Relaxed structures from a DFT study of interstitial Si at the C core of the basal 90° Shockley partial in SiC (P63mc)

They can include metastable forms and reference structures, such as a clean host or a free molecule. Learned potentials proposed many of the starting structures, and made any amorphous part.

The defect in the dipole's cell (C448Si449, charge +2), relaxed in r2SCAN:
897
Lattice="19.5304 -20.1947 -1.4829 17.7455 20.1947 1.5496 0 0 12.3107" pbc="T T T"
Si 6.921 -4.899 -0.052
C 6.99 -3.028 -0.103
Si 5.328 -2.268 -0.09
C 19.097 -17.968 -0.028
Si 20.889 -17.338 -0.024
C 15.689 -15.423 -0.014
C 20.981 -15.447 -0.003
Si 17.46 -14.799 -0.006
Si 22.768 -14.816 0.006
C 17.501 -12.906 0.012
C 22.814 -12.915 0.026
Si 15.738 -12.277 0.01
Si 21.039 -12.28 0.022
Si 26.389 -12.303 0.047
C 10.433 -10.417 0.015
C 15.74 -10.397 0.025
C 21.054 -10.387 0.037
Si 13.968 -9.785 0.022
Si 19.274 -9.758 0.035
Si 24.62 -9.741 0.048
C 8.651 -7.959 0
C 13.948 -7.905 0.035
C 29.974 -7.823 0.049
Si 10.432 -7.387 0.015
Si 15.706 -7.265 0.045
C 10.434 -5.541 0.022
C 31.811 -5.315 0.026
Si 28.181 -4.572 0.033
C 33.731 -2.811 -0.005
C 28.17 -2.6 -0.002
Si 31.963 -2.148 -0.022
C 26.401 -10.391 0.051
C 19.254 -7.862 0.05
C 24.618 -7.827 0.06
Si 21.027 -7.228 0.058
Si 26.401 -7.173 0.063
C 15.658 -5.38 0.062
C 20.974 -5.337 0.077
C 26.386 -5.254 0.076
Si 12.167 -4.847 0.052
Si 17.409 -4.731 0.072
Si 22.744 -4.691 0.087
C 12.135 -2.965 0.084
C 17.303 -2.838 0.091
C 22.628 -2.798 0.115
Si 10.386 -2.452 0.072
Si 15.522 -2.225 0.088
Si 20.805 -2.186 0.106
Si 26.229 -2.074 0.126
C 15.326 -0.336 0.103
C 20.588 -0.303 0.125
Si 13.543 0.286 0.114
Si 18.788 0.324 0.11
C 10.2 -0.584 0.233
Si 24.053 0.371 0.186
C 25.845 -0.219 0.293
Si 8.641 -0.567 1.34
C 29.62 -0.194 1.3
C 2.908 -0.317 1.422
Si 4.71 0.307 1.387
Si 31.407 0.387 1.425
C 4.927 2.191 1.449
Si 18.237 -17.33 1.512
C 23.653 -15.464 1.542
C 18.327 -15.439 1.53
Si 14.833 -14.776 1.527
Si 20.105 -14.807 1.538
C 14.859 -12.893 1.546
Si 13.094 -12.275 1.545
Si 7.764 -7.373 1.534
C 7.776 -5.507 1.52
C 4.431 -2.875 1.46
C 30.997 -2.758 1.529
Si 7.85 -2.618 1.464
Si 2.697 -2.216 1.46
Si 34.661 -2.184 1.528
Si 29.208 -2.049 1.498
C 34.873 -0.29 1.491
Si 36.669 0.336 1.507
C 31.585 2.276 1.497
Si 6.752 2.808 1.455
Si 33.356 2.883 1.513
Si 28.168 3.021 1.521
C 6.816 4.696 1.501
C 28.181 4.87 1.536
Si 29.95 5.45 1.535
C 12.208 9.781 1.547
Si 10.431 10.444 1.541
Si 15.778 10.41 1.547
C 15.799 12.311 1.529
C 21.095 12.279 1.534
Si 17.581 12.931 1.527
Si 22.864 12.871 1.534
Si 12.241 12.978 1.526
C 22.898 14.749 1.514
C 17.64 14.825 1.509
Si 19.426 15.449 1.505
Si 14.095 15.486 1.504
C 19.547 17.349 1.48
Si 17.799 17.996 1.477
C 20.152 -12.91 1.557
C 25.487 -12.935 1.579
Si 18.383 -12.28 1.555
Si 23.709 -12.284 1.57
C 13.092 -10.407 1.559
C 18.391 -10.392 1.57
C 23.726 -10.384 1.582
Si 11.318 -9.814 1.558
Si 16.617 -9.766 1.568
Si 21.943 -9.749 1.58
Si 27.293 -9.74 1.593
C 11.307 -7.949 1.566
C 16.593 -7.875 1.584
C 21.931 -7.848 1.595
C 27.298 -7.816 1.598
Si 13.065 -7.312 1.577
Si 18.358 -7.243 1.592
Si 23.71 -7.205 1.601
Si 29.08 -7.166 1.587
C 13.037 -5.436 1.595
C 18.303 -5.355 1.611
C 23.669 -5.308 1.62
C 29.093 -5.234 1.574
Si 9.566 -4.999 1.559
Si 14.776 -4.764 1.605
Si 20.063 -4.713 1.619
Si 30.923 -4.658 1.562
Si 25.449 -4.643 1.625
C 9.588 -3.184 1.564
C 14.694 -2.87 1.628
C 19.945 -2.82 1.642
Si 12.934 -2.282 1.621
Si 18.143 -2.203 1.638
Si 11.031 0.219 1.635
C 10.551 2.083 1.614
C 15.948 2.203 1.63
C 21.255 2.23 1.634
C 26.433 2.391 1.632
Si 12.345 2.802 1.619
Si 17.716 2.84 1.625
Si 22.993 2.877 1.636
C 12.25 4.686 1.59
C 17.621 4.728 1.6
C 22.925 4.762 1.603
Si 8.629 5.297 1.555
Si 14.038 5.345 1.591
Si 19.387 5.367 1.598
Si 24.668 5.43 1.59
C 8.638 7.222 1.552
C 13.997 7.246 1.571
C 19.343 7.259 1.577
C 24.646 7.301 1.572
C 29.957 7.32 1.553
Si 12.209 7.872 1.563
Si 17.563 7.882 1.572
Si 22.871 7.891 1.574
Si 28.183 7.917 1.556
C 17.552 9.773 1.553
C 22.857 9.764 1.558
Si 21.087 10.391 1.553
Si 26.4 10.37 1.559
C 25.356 -2.744 1.661
Si 23.494 -2.155 1.659
C 12.764 -0.383 1.674
C 17.938 -0.316 1.653
C 23.226 -0.277 1.711
Si 16.136 0.31 1.657
Si 21.429 0.34 1.669
Si 26.627 0.546 1.875
C 9.878 -0.627 2.801
Si 28.832 0.55 2.804
C 5.491 -0.356 2.941
C 6.98 -3.019 3.038
Si 5.298 -2.27 3
C 32.234 -0.262 2.977
Si 2.045 0.325 2.974
Si 7.198 0.353 2.967
Si 34.028 0.351 3.025
C 2.231 2.215 2.995
C 7.633 2.168 3.026
C 29.009 2.396 3.039
Si 4.034 2.84 2.998
Si 30.767 2.944 3.043
Si 5.92 5.353 3.044
C 14.973 14.842 3.046
C 20.284 14.807 3.049
Si 22.061 15.41 3.045
Si 16.772 15.465 3.043
C 16.889 17.364 3.02
C 19.097 -17.969 3.05
Si 20.888 -17.34 3.056
C 15.689 -15.424 3.063
C 20.98 -15.448 3.075
Si 17.46 -14.799 3.071
Si 22.768 -14.816 3.085
C 17.501 -12.906 3.09
C 22.814 -12.915 3.104
Si 15.738 -12.276 3.088
Si 21.039 -12.28 3.1
Si 26.388 -12.303 3.125
C 10.432 -10.416 3.094
C 15.739 -10.396 3.103
C 21.054 -10.387 3.115
C 26.401 -10.391 3.128
Si 13.968 -9.783 3.102
Si 19.274 -9.758 3.113
Si 24.62 -9.741 3.125
C 8.651 -7.953 3.08
C 13.947 -7.902 3.117
C 19.254 -7.862 3.128
C 24.618 -7.827 3.138
C 29.973 -7.823 3.126
Si 10.427 -7.372 3.109
Si 15.704 -7.263 3.126
Si 21.027 -7.228 3.136
Si 26.401 -7.173 3.14
C 10.422 -5.513 3.126
C 15.653 -5.376 3.146
C 31.812 -5.316 3.104
Si 6.918 -4.897 3.065
Si 12.162 -4.841 3.131
Si 28.181 -4.572 3.11
C 33.732 -2.811 3.072
C 28.171 -2.6 3.075
Si 10.352 -2.522 3.086
Si 31.963 -2.148 3.055
C 34.202 2.24 3.05
Si 9.553 2.687 3.128
C 9.53 4.615 3.11
C 14.942 4.713 3.136
C 20.281 4.739 3.142
C 25.549 4.833 3.13
C 30.813 4.818 3.069
Si 11.326 5.305 3.121
Si 16.72 5.358 3.134
Si 22.036 5.382 3.138
Si 27.303 5.466 3.085
C 11.311 7.221 3.103
C 16.675 7.254 3.113
C 21.999 7.268 3.116
C 27.298 7.327 3.094
Si 9.533 7.874 3.091
Si 14.89 7.879 3.108
Si 20.223 7.882 3.113
Si 25.522 7.909 3.107
C 9.538 9.791 3.08
C 14.884 9.775 3.089
C 20.207 9.766 3.095
C 25.513 9.772 3.101
Si 13.106 10.42 3.083
Si 18.438 10.403 3.089
Si 23.737 10.377 3.095
C 13.126 12.33 3.067
C 18.455 12.3 3.07
C 23.736 12.252 3.079
Si 14.918 12.946 3.064
Si 20.229 12.913 3.069
C 20.974 -5.337 3.155
C 26.386 -5.254 3.153
Si 17.404 -4.729 3.153
Si 22.744 -4.69 3.164
C 12.114 -2.94 3.152
C 17.29 -2.835 3.176
C 22.628 -2.797 3.193
Si 15.502 -2.221 3.18
Si 20.805 -2.186 3.185
Si 26.23 -2.074 3.203
C 15.278 -0.333 3.215
C 20.587 -0.302 3.204
Si 13.468 0.289 3.245
Si 18.787 0.324 3.191
C 13.252 2.175 3.179
C 18.613 2.216 3.168
C 23.871 2.261 3.181
Si 15.039 2.825 3.166
Si 20.367 2.853 3.168
Si 25.574 2.971 3.168
Si 24.054 0.371 3.263
C 25.846 -0.219 3.371
C 9.417 -0.321 4.054
C 8.038 -0.476 4.396
C 29.621 -0.194 4.378
C 4.418 -2.877 4.548
Si 2.686 -2.217 4.547
C 2.878 -0.317 4.521
Si 4.661 0.31 4.518
Si 31.408 0.387 4.502
C 4.91 2.194 4.54
C 17.992 19.892 4.529
Si 18.237 -17.33 4.591
C 23.649 -15.459 4.624
C 18.326 -15.439 4.608
Si 14.833 -14.776 4.604
Si 20.105 -14.807 4.616
C 14.859 -12.893 4.623
C 20.151 -12.91 4.635
Si 13.094 -12.274 4.623
Si 18.382 -12.28 4.632
Si 23.708 -12.282 4.649
C 13.091 -10.406 4.637
C 18.391 -10.392 4.648
Si 11.317 -9.812 4.636
Si 16.617 -9.765 4.646
C 11.307 -7.947 4.646
Si 7.773 -7.359 4.617
C 7.788 -5.491 4.607
Si 30.923 -4.658 4.639
C 30.998 -2.758 4.607
Si 7.838 -2.42 4.556
Si 34.661 -2.184 4.606
Si 29.208 -2.049 4.575
C 34.872 -0.291 4.57
Si 36.668 0.335 4.587
C 31.586 2.276 4.575
Si 6.734 2.824 4.573
Si 33.357 2.883 4.591
Si 28.168 3.021 4.599
C 6.807 4.707 4.592
C 28.181 4.87 4.614
Si 8.623 5.297 4.637
Si 29.95 5.45 4.613
C 8.637 7.222 4.628
C 13.994 7.242 4.648
C 24.645 7.302 4.65
C 29.956 7.321 4.631
Si 12.207 7.87 4.641
Si 17.563 7.881 4.65
Si 28.183 7.918 4.634
C 12.207 9.779 4.624
C 17.551 9.772 4.631
C 22.857 9.766 4.638
Si 10.431 10.444 4.618
Si 15.777 10.41 4.625
Si 21.087 10.392 4.631
Si 26.4 10.374 4.639
C 15.799 12.311 4.606
C 21.095 12.28 4.612
Si 17.581 12.931 4.605
Si 22.864 12.872 4.613
Si 12.241 12.978 4.604
C 17.64 14.825 4.586
C 22.896 14.752 4.595
Si 19.426 15.449 4.583
Si 14.095 15.486 4.581
C 19.546 17.35 4.557
Si 17.798 17.995 4.554
C 25.485 -12.93 4.66
C 23.725 -10.382 4.66
Si 21.942 -9.748 4.658
Si 27.292 -9.739 4.67
C 16.594 -7.875 4.662
C 21.931 -7.847 4.672
C 27.298 -7.815 4.675
Si 13.061 -7.304 4.657
Si 18.358 -7.242 4.669
Si 23.71 -7.205 4.679
Si 29.08 -7.166 4.664
C 13.024 -5.423 4.677
C 18.302 -5.354 4.688
C 23.67 -5.308 4.697
C 29.094 -5.234 4.651
Si 9.547 -4.899 4.655
Si 14.761 -4.754 4.686
Si 20.062 -4.712 4.697
Si 25.449 -4.642 4.702
C 9.561 -3.008 4.676
C 14.647 -2.855 4.711
C 19.943 -2.819 4.72
C 25.356 -2.744 4.739
Si 12.861 -2.268 4.726
Si 18.14 -2.201 4.716
Si 23.495 -2.155 4.737
C 17.935 -0.314 4.731
Si 16.13 0.312 4.739
Si 21.431 0.34 4.746
C 10.501 2.109 4.74
C 15.947 2.204 4.709
C 21.256 2.231 4.711
C 26.433 2.391 4.709
Si 12.323 2.787 4.708
Si 17.715 2.841 4.702
Si 22.994 2.878 4.714
C 12.238 4.677 4.67
C 17.62 4.728 4.678
C 22.925 4.762 4.681
Si 14.03 5.339 4.67
Si 19.387 5.367 4.676
Si 24.668 5.431 4.667
C 19.342 7.259 4.655
Si 22.872 7.892 4.652
C 12.522 -0.381 4.794
C 23.227 -0.277 4.788
Si 26.627 0.546 4.952
Si 10.714 0.267 5.177
Si 28.833 0.55 5.881
C 5.522 -0.354 6.031
Si 7.319 0.246 5.987
C 19.094 -17.968 6.13
Si 20.884 -17.337 6.137
C 15.689 -15.423 6.141
Si 17.46 -14.799 6.149
Si 6.925 -4.864 6.133
C 6.99 -2.98 6.097
Si 5.297 -2.26 6.086
Si 31.963 -2.148 6.133
C 32.234 -0.262 6.055
Si 2.032 0.327 6.069
Si 34.028 0.351 6.103
C 7.642 2.126 6.09
C 2.224 2.217 6.079
C 34.202 2.24 6.128
C 29.009 2.396 6.116
Si 4.027 2.844 6.086
Si 30.767 2.944 6.12
C 30.813 4.818 6.147
Si 5.916 5.36 6.13
C 13.126 12.33 6.145
C 18.455 12.3 6.148
Si 14.918 12.946 6.142
Si 20.229 12.914 6.147
C 14.973 14.842 6.124
C 20.281 14.806 6.128
Si 22.056 15.413 6.129
Si 16.772 15.465 6.121
C 16.889 17.364 6.099
C 20.978 -15.446 6.154
Si 22.765 -14.813 6.164
C 17.5 -12.906 6.167
C 22.813 -12.913 6.183
Si 15.737 -12.276 6.165
Si 21.038 -12.279 6.178
Si 26.387 -12.297 6.204
C 10.431 -10.416 6.171
C 15.739 -10.396 6.18
C 21.053 -10.386 6.192
C 26.4 -10.387 6.207
Si 13.967 -9.781 6.179
Si 19.274 -9.757 6.19
Si 24.619 -9.739 6.203
C 8.652 -7.952 6.158
C 13.947 -7.9 6.192
C 19.255 -7.862 6.205
C 24.618 -7.826 6.215
C 29.973 -7.822 6.204
Si 10.422 -7.355 6.177
Si 15.704 -7.26 6.201
Si 21.027 -7.228 6.213
Si 26.401 -7.172 6.218
C 10.409 -5.49 6.192
C 15.65 -5.373 6.22
C 20.975 -5.337 6.232
C 26.386 -5.254 6.231
C 31.812 -5.315 6.181
Si 12.144 -4.82 6.22
Si 17.401 -4.728 6.229
Si 22.744 -4.69 6.241
Si 28.181 -4.572 6.188
C 17.282 -2.833 6.249
C 33.732 -2.81 6.151
C 28.171 -2.6 6.153
C 18.615 2.217 6.244
Si 9.52 2.718 6.239
Si 15.033 2.823 6.242
Si 20.368 2.854 6.245
Si 25.574 2.971 6.246
C 9.519 4.635 6.198
C 14.939 4.711 6.213
C 20.281 4.739 6.219
C 25.549 4.833 6.207
Si 11.322 5.306 6.204
Si 16.718 5.357 6.212
Si 22.037 5.382 6.215
Si 27.303 5.466 6.163
C 11.311 7.223 6.182
C 16.673 7.253 6.191
C 21.998 7.268 6.194
C 27.297 7.327 6.171
Si 9.531 7.874 6.169
Si 14.889 7.877 6.185
Si 20.223 7.883 6.191
Si 25.522 7.91 6.185
C 9.538 9.792 6.158
C 14.883 9.774 6.166
C 20.208 9.767 6.173
C 25.513 9.774 6.179
Si 13.106 10.42 6.16
Si 18.438 10.403 6.167
Si 23.74 10.383 6.173
C 23.742 12.262 6.157
C 12.078 -2.928 6.26
C 22.629 -2.797 6.27
Si 10.32 -2.396 6.303
Si 15.49 -2.221 6.252
Si 20.806 -2.185 6.26
Si 26.23 -2.074 6.281
C 15.253 -0.333 6.273
C 20.589 -0.302 6.279
Si 13.431 0.279 6.319
Si 18.79 0.326 6.264
Si 24.055 0.371 6.341
C 13.246 2.17 6.253
C 23.872 2.261 6.259
C 25.847 -0.219 6.448
C 9.859 -0.572 6.709
C 8.29 -0.552 7.306
C 29.62 -0.194 7.455
C 4.42 -2.879 7.628
Si 7.877 -2.397 7.62
Si 2.691 -2.215 7.627
C 2.893 -0.316 7.602
Si 4.693 0.305 7.581
Si 31.408 0.387 7.58
C 4.915 2.195 7.617
Si 6.748 2.801 7.631
C 19.542 17.349 7.641
Si 17.794 17.995 7.636
C 17.984 19.892 7.614
Si 18.235 -17.329 7.669
C 23.649 -15.459 7.701
C 18.325 -15.438 7.686
Si 14.832 -14.776 7.682
Si 20.103 -14.805 7.695
C 14.859 -12.893 7.701
C 20.151 -12.908 7.713
C 25.485 -12.929 7.736
Si 13.093 -12.273 7.7
Si 18.382 -12.28 7.71
Si 23.707 -12.281 7.726
C 13.09 -10.405 7.713
C 18.391 -10.392 7.725
C 23.725 -10.381 7.738
Si 11.316 -9.809 7.709
Si 16.617 -9.765 7.722
Si 21.942 -9.748 7.735
Si 27.293 -9.738 7.748
C 11.305 -7.941 7.714
C 16.594 -7.875 7.737
C 21.931 -7.847 7.75
Si 7.767 -7.359 7.691
Si 13.061 -7.302 7.731
Si 18.359 -7.242 7.745
Si 29.08 -7.166 7.742
C 7.778 -5.497 7.677
C 29.093 -5.234 7.729
Si 9.54 -4.926 7.741
Si 30.923 -4.658 7.717
C 30.998 -2.758 7.684
Si 34.66 -2.184 7.685
Si 29.208 -2.049 7.653
C 34.87 -0.291 7.65
Si 36.665 0.336 7.67
C 31.585 2.276 7.652
Si 33.356 2.883 7.668
Si 28.168 3.021 7.676
C 6.809 4.697 7.665
C 12.241 4.678 7.748
C 28.181 4.87 7.691
Si 8.62 5.307 7.72
Si 14.029 5.339 7.747
Si 24.668 5.431 7.745
Si 29.95 5.45 7.69
C 8.634 7.229 7.709
C 13.994 7.243 7.726
C 19.342 7.259 7.732
C 24.645 7.302 7.727
C 29.956 7.32 7.708
Si 12.208 7.872 7.718
Si 17.563 7.882 7.727
Si 22.872 7.893 7.729
Si 28.182 7.918 7.711
C 12.207 9.781 7.701
C 17.551 9.772 7.708
C 22.857 9.768 7.714
Si 10.431 10.445 7.696
Si 15.777 10.41 7.702
Si 21.089 10.395 7.708
Si 26.401 10.375 7.716
C 15.798 12.311 7.684
C 21.098 12.283 7.689
Si 17.581 12.931 7.683
Si 22.868 12.88 7.692
Si 12.241 12.978 7.681
C 17.639 14.825 7.665
C 22.902 14.763 7.673
Si 19.424 15.449 7.664
Si 14.095 15.487 7.659
C 27.298 -7.814 7.754
Si 23.71 -7.205 7.757
C 13.025 -5.423 7.751
C 18.303 -5.354 7.763
C 23.67 -5.308 7.775
Si 14.762 -4.755 7.763
Si 20.063 -4.712 7.773
Si 25.45 -4.642 7.78
C 9.546 -3.092 7.795
C 14.658 -2.858 7.789
C 19.944 -2.819 7.794
C 25.357 -2.744 7.816
Si 12.88 -2.262 7.808
Si 18.141 -2.201 7.787
Si 23.496 -2.155 7.814
C 17.935 -0.315 7.797
Si 16.13 0.312 7.801
Si 21.433 0.34 7.822
C 10.511 2.097 7.805
C 15.949 2.204 7.78
C 21.257 2.231 7.788
C 26.433 2.391 7.787
Si 12.315 2.782 7.787
Si 17.715 2.841 7.777
Si 22.994 2.878 7.791
C 17.621 4.728 7.754
C 22.926 4.762 7.758
Si 19.387 5.367 7.753
C 12.585 -0.373 7.886
C 23.228 -0.277 7.865
Si 26.627 0.546 8.031
Si 10.718 0.205 8.087
Si 7.473 0.225 8.933
Si 28.832 0.55 8.959
C 5.608 -0.355 9.066
C 32.232 -0.262 9.133
Si 2.046 0.327 9.142
C 7.678 2.12 9.145
C 19.095 -17.967 9.207
Si 20.886 -17.336 9.212
C 15.688 -15.423 9.218
C 20.979 -15.445 9.231
Si 17.459 -14.799 9.227
Si 22.766 -14.814 9.24
C 17.5 -12.906 9.245
Si 15.738 -12.276 9.243
C 10.432 -10.418 9.245
C 8.652 -7.958 9.23
Si 6.93 -4.862 9.203
C 7.006 -2.978 9.165
C 33.731 -2.811 9.229
C 28.171 -2.6 9.231
Si 5.321 -2.257 9.151
Si 31.962 -2.148 9.211
Si 34.026 0.351 9.182
C 2.228 2.218 9.156
C 34.201 2.241 9.207
C 29.009 2.396 9.194
Si 4.033 2.844 9.156
Si 30.767 2.944 9.198
C 30.813 4.817 9.224
Si 5.917 5.36 9.198
Si 27.303 5.465 9.24
C 27.297 7.326 9.248
Si 9.533 7.878 9.247
C 9.538 9.794 9.236
C 14.883 9.775 9.244
C 20.208 9.768 9.25
Si 13.106 10.421 9.238
Si 18.438 10.404 9.244
C 13.126 12.331 9.223
C 18.456 12.3 9.225
C 23.739 12.258 9.234
Si 14.918 12.946 9.22
Si 20.23 12.915 9.225
C 14.972 14.842 9.202
C 20.283 14.806 9.206
Si 22.058 15.415 9.207
Si 16.771 15.465 9.2
C 16.887 17.364 9.179
C 22.813 -12.913 9.26
Si 21.039 -12.279 9.256
Si 26.388 -12.299 9.28
C 15.74 -10.397 9.257
C 21.053 -10.387 9.27
C 26.401 -10.389 9.284
Si 13.968 -9.784 9.254
Si 19.274 -9.757 9.268
Si 24.62 -9.739 9.281
C 13.949 -7.904 9.265
C 19.255 -7.862 9.282
C 24.618 -7.826 9.293
C 29.973 -7.822 9.282
Si 10.426 -7.368 9.255
Si 15.705 -7.263 9.277
Si 21.027 -7.228 9.29
Si 26.401 -7.172 9.296
C 10.418 -5.514 9.271
C 15.656 -5.377 9.294
C 20.975 -5.337 9.308
C 26.386 -5.253 9.309
C 31.811 -5.315 9.259
Si 12.148 -4.827 9.293
Si 17.406 -4.729 9.304
Si 22.744 -4.69 9.319
Si 28.181 -4.572 9.266
C 12.089 -2.935 9.332
C 17.295 -2.836 9.324
C 22.629 -2.797 9.347
Si 15.509 -2.221 9.324
Si 20.807 -2.186 9.336
C 15.294 -0.333 9.344
Si 18.792 0.325 9.336
C 13.264 2.176 9.325
C 18.615 2.217 9.319
C 23.871 2.261 9.337
Si 9.551 2.716 9.293
Si 15.041 2.828 9.316
Si 20.368 2.853 9.321
Si 25.574 2.971 9.323
C 9.528 4.639 9.271
C 14.944 4.715 9.29
C 20.281 4.739 9.296
C 25.548 4.833 9.285
Si 11.327 5.31 9.279
Si 16.721 5.359 9.288
Si 22.037 5.382 9.292
C 11.312 7.226 9.259
C 16.675 7.255 9.268
C 21.999 7.269 9.271
Si 14.89 7.879 9.262
Si 20.223 7.884 9.268
Si 25.522 7.909 9.261
C 25.512 9.772 9.255
Si 23.738 10.381 9.25
Si 10.324 -2.413 9.356
Si 26.23 -2.074 9.359
C 20.591 -0.302 9.353
Si 13.488 0.285 9.373
Si 24.054 0.371 9.419
C 25.846 -0.219 9.527
C 9.887 -0.572 9.674
C 8.322 -0.556 10.354
C 29.619 -0.194 10.534
Si 4.745 0.304 10.621
Si 18.236 -17.328 10.746
C 7.785 -5.513 10.744
C 4.428 -2.874 10.697
Si 7.892 -2.405 10.688
Si 2.7 -2.215 10.698
Si 29.207 -2.049 10.731
C 2.926 -0.316 10.669
C 34.87 -0.29 10.727
Si 36.665 0.337 10.744
Si 31.407 0.387 10.658
C 4.932 2.194 10.685
C 31.585 2.276 10.73
Si 6.758 2.815 10.672
Si 33.356 2.884 10.746
C 6.815 4.704 10.732
C 17.639 14.825 10.742
C 22.906 14.762 10.75
Si 19.425 15.449 10.74
Si 14.095 15.486 10.737
C 19.543 17.349 10.718
Si 17.797 17.996 10.714
C 17.992 19.893 10.693
C 23.653 -15.462 10.775
C 18.326 -15.438 10.764
Si 14.833 -14.777 10.76
Si 20.104 -14.806 10.772
C 14.86 -12.894 10.779
C 20.151 -12.909 10.79
C 25.487 -12.934 10.812
Si 13.095 -12.276 10.778
Si 18.382 -12.28 10.788
Si 23.709 -12.283 10.803
C 13.093 -10.409 10.79
C 18.391 -10.392 10.803
C 23.726 -10.383 10.816
Si 11.319 -9.818 10.785
Si 16.617 -9.766 10.8
Si 21.943 -9.749 10.813
Si 27.293 -9.739 10.826
C 11.312 -7.957 10.789
C 16.594 -7.876 10.814
C 21.931 -7.847 10.828
C 27.298 -7.815 10.831
Si 7.769 -7.37 10.763
Si 13.065 -7.311 10.804
Si 18.359 -7.243 10.823
Si 23.71 -7.205 10.835
Si 29.08 -7.166 10.82
C 13.035 -5.435 10.821
C 18.304 -5.356 10.841
C 29.093 -5.234 10.807
Si 9.548 -4.941 10.809
Si 14.771 -4.761 10.836
Si 30.923 -4.658 10.795
C 30.997 -2.758 10.762
Si 34.66 -2.184 10.762
Si 28.168 3.021 10.754
C 12.248 4.683 10.823
C 17.623 4.73 10.832
C 22.925 4.762 10.836
C 28.181 4.87 10.769
Si 8.628 5.307 10.791
Si 14.035 5.343 10.823
Si 19.388 5.368 10.83
Si 24.668 5.43 10.822
Si 29.95 5.45 10.768
C 8.637 7.229 10.786
C 13.997 7.245 10.804
C 19.343 7.26 10.809
C 24.645 7.301 10.804
C 29.957 7.32 10.786
Si 12.21 7.873 10.795
Si 17.564 7.883 10.804
Si 22.871 7.892 10.806
Si 28.183 7.917 10.787
C 12.208 9.782 10.779
C 17.552 9.773 10.786
C 22.857 9.765 10.791
Si 10.431 10.445 10.774
Si 15.778 10.41 10.78
Si 21.089 10.394 10.786
Si 26.401 10.372 10.791
C 15.799 12.311 10.761
C 21.099 12.283 10.767
Si 17.581 12.931 10.76
Si 22.869 12.88 10.769
Si 12.241 12.978 10.759
C 23.669 -5.308 10.853
Si 20.065 -4.713 10.851
Si 25.449 -4.642 10.858
C 9.562 -3.103 10.859
C 14.682 -2.865 10.86
C 19.949 -2.821 10.872
C 25.356 -2.744 10.894
Si 12.911 -2.272 10.866
Si 18.149 -2.202 10.864
Si 23.494 -2.155 10.892
C 12.666 -0.378 10.92
C 17.952 -0.316 10.874
C 23.226 -0.278 10.943
Si 16.157 0.312 10.872
Si 21.429 0.339 10.9
C 10.539 2.091 10.856
C 15.956 2.205 10.857
C 21.255 2.23 10.866
C 26.433 2.391 10.865
Si 12.334 2.789 10.853
Si 17.719 2.843 10.855
Si 22.993 2.877 10.869
Si 10.836 0.198 11.011
Si 26.626 0.546 11.109
Si 7.436 0.331 11.898
Si 28.832 0.55 12.037
C 5.637 -0.357 12.15
C 32.232 -0.262 12.211
Si 2.05 0.327 12.205
C 2.232 2.218 12.228
C 7.684 2.166 12.208
Si 4.038 2.841 12.226
Si 34.026 0.351 12.259
C 34.201 2.241 12.284
C 29.009 2.396 12.272
Si 9.577 2.715 12.346
Si 30.766 2.944 12.276
C 9.537 4.635 12.343
C 30.813 4.817 12.302
Si 5.921 5.355 12.274
Si 27.303 5.465 12.318
C 11.314 7.227 12.336
C 16.676 7.256 12.346
C 21.998 7.268 12.349
C 27.298 7.327 12.326
Si 9.534 7.876 12.324
Si 14.891 7.88 12.34
Si 20.223 7.883 12.345
Si 25.522 7.908 12.339
C 9.539 9.793 12.314
C 14.884 9.776 12.322
C 20.208 9.767 12.327
C 25.513 9.771 12.332
Si 13.107 10.421 12.316
Si 18.438 10.404 12.322
Si 23.738 10.378 12.327
C 13.126 12.331 12.301
C 18.456 12.3 12.302
C 23.739 12.254 12.311
Si 14.918 12.946 12.297
Si 20.23 12.914 12.302
C 14.973 14.842 12.279
C 20.284 14.806 12.282
Si 22.06 15.415 12.279
Si 16.771 15.465 12.277
C 16.888 17.363 12.256
C 13.273 2.175 12.4
C 18.614 2.216 12.4
C 23.871 2.261 12.414
Si 15.048 2.83 12.392
Si 20.367 2.853 12.401
Si 25.573 2.971 12.401
C 14.947 4.717 12.368
C 20.281 4.739 12.375
C 25.548 4.833 12.363
Si 11.332 5.312 12.352
Si 16.723 5.36 12.366
Si 22.036 5.381 12.371
C 17.995 19.893 13.762
